Simulation summary

HfGeN2O (I4mm) / hybrid DFT (HSE06) / C33 325.5 GPa / C44 21.04 GPa / Poisson's ratio νH in the Hill approximation 0.386
ordered GeSe0.5Te0.5, freestanding sheet, +3% uniaxial strain along a shortest lattice vector, other dimensions held / MS0 / calculated electronic band gap 0.84 eV
FePt3 (P4/mmm) / DFT (LDA) (remark: not the ground state) / DOS near EF (about ±0.2 eV) 1.115 states/eV per atom / average vF 3.969 10⁵ m/s / spin polarisation of the electronic states near the Fermi level 10.80 % / highest spin moment of any atom 2.867 μ_B [expt.: FePt3 (Cu3Au type, Pm-3m): ordered moment 3.3 μB (for Fe, atomically ordered, neutron diffraction)]
MnIr2Ge (Fm-3m) / vdW-DF2 / formation energy -0.03 eV per atom
Li5HCl4 (I4/mmm), +1% uniaxial strain along [110] / AM05 / cell volume per atom 16.0 Å³ per atom
Hf2TiSi2 (C2/m) / DFT (r2SCAN) / DOS near EF (about ±0.2 eV) 0.556 states/eV per atom / Hill shear modulus 82.53 GPa / VRH Young's modulus 208.5 GPa / Poisson's ratio νH in the Hill approximation 0.263 / longitudinal wave speed cL in a polycrystal 5.397 km/s / speed of sound (shear waves, polycrystal) 3.059 km/s
YRh2P2 (P4/nmm), -2% uniaxial strain along [001] / DFT (PBEsol) / cell volume per atom 15.6 Å³ per atom
Ba2WGaO6 (Fm-3m) / optPBE-vdW / formation energy -2.62 eV per atom
HfMoNiGa5 (Pmm2) / DFT (PBEsol) / formation energy -0.30 eV per atom
Sc2OsNi (P4/mmm) / PET-OMat-S (machine-learned potential) (remark: without LO-TO splitting) / maximum zone-center phonon frequency (no LO-TO splitting) 310 cm-1
Mg2AgF5 (Cmcm), +2% biaxial strain in the (001) plane / r²SCAN+D4 / cell volume per atom 12.5 Å³ per atom
PdNiPtSi2 (Pmc21), +2.4% biaxial strain in the (100) plane, other dimensions held / rMS-RPBEl / DOS near EF (about ±0.2 eV) 0.172 states/eV per atom